compound  symmetry  case  method  result
cubic MoAg intermetallic  Pm-3m  -  DFT-PBEsol  calculated Eg 0.0 eV
tetragonal iridium silicide Ir3Si  I4/mcm  under biaxial strain of +4.5% in the (001) plane  PET-OMAD-S (machine-learned potential)  ΔE vs. the undeformed cell 67.94 meV per atom; average in-plane stress (tensile positive) 15.13 GPa
orthorhombic CoRu2 intermetallic  Cmcm  lattice parameters set to CoNi2 values  DFT-PBEsol  D(E) averaged from about 0.2 eV below to about 0.2 eV above EF 0.953 states/eV per atom; G_Hill 303.4 GPa; Young's modulus (Voigt–Reuss–Hill average) 789.4 GPa; isotropic Poisson ratio (VRH) 0.301; longitudinal wave velocity of the polycrystalline aggregate 8.753 km s⁻¹; polycrystalline transverse sound velocity 4.672 km s⁻¹
monoclinic Sc3CoRh2Pt6 intermetallic  C2/m  -  DFT (LDA)  D(E) averaged from about 0.4 eV below to about 0.4 eV above EF 0.939 states/eV per atom; electron spin polarization in an energy window around EF -19.16 %; highest spin magnetic moment among all atomic sites 1.350 μ_B
trigonal ordered Mg0.5Zn0.5Se  P3m1  -  GW (G₀W₀@PBE)  calculated Eg 2.9 eV
FeZr2Ga2  P4/mbm  on the lattice of FeTi2Ga2  DFT-r2SCAN  magnetic moment per atom 0.2 μB per atom
hexagonal Zr4AgC2Bi  P-6m2  -  DFT (LDA)  formation energy from the elements -0.6 eV per atom
tetragonal Ru2ZnGa intermetallic  I4/mmm  lattice parameters set to Fe2ZnGa values  DFT-r2SCAN  D(E) averaged from about 0.4 eV below to about 0.4 eV above EF 0.834 states/eV per atom